First-principles data

When orthorhombic lithium copper vanadium sulfide LiCu2VS4 (space group Fmm2, orthorhombic) (temperature: 300) is calculated with Boltzmann equation in PET-MAD, on a structure that the potential relaxed and DFT didn't, the relative weight of the four-phonon channel in the scattering of phonons that carry heat, from MLIP-based Boltzmann transport at room temperature is 13 % and the MLIP-BTE mean free path Λ50 at 50% thermal conductivity accumulation at room temperature is 53.2 nm.

When tetragonal Ba3SrB8S16 (space group P422, tetragonal) (temperature: 300) is calculated with Boltzmann equation in PET-MAD, on a structure that the potential relaxed and DFT didn't, the relative weight of the four-phonon channel in the scattering of phonons that carry heat, from MLIP-based Boltzmann transport at room temperature is 6 % and the MLIP-BTE mean free path Λ50 at 50% thermal conductivity accumulation at room temperature is 12.7 nm.

When monoclinic lithium stannate (space group C2/c, monoclinic) (temperature: 300) is calculated with Boltzmann equation in PET-MAD, on a structure that the potential relaxed and DFT didn't, the relative weight of the four-phonon channel in the scattering of phonons that carry heat, from MLIP-based Boltzmann transport at room temperature is 18 % and the MLIP-BTE mean free path Λ50 at 50% thermal conductivity accumulation at room temperature is 5.5 nm.

We ran Boltzmann equation in PET-MAD, on a structure that the potential relaxed and DFT didn't on orthorhombic HgPbAs6P8 (space group Pnma, orthorhombic) (temperature: 300) and found that its relative weight of the four-phonon channel in the scattering of phonons that carry heat, from MLIP-based Boltzmann transport at room temperature is 9 %, its MLIP-BTE mean free path Λ50 at 50% thermal conductivity accumulation at room temperature is 8.6 nm, its κ_lat (a axis, 300 K, MLIP-BTE) is 0.32 W/m-K, its lattice contribution to the thermal conductivity along b at room temperature (Boltzmann transport, ML interatomic potential) is 2.40 W/m-K and its MLIP-based BTE lattice thermal conductivity along c at room temperature is 0.28 W/m-K.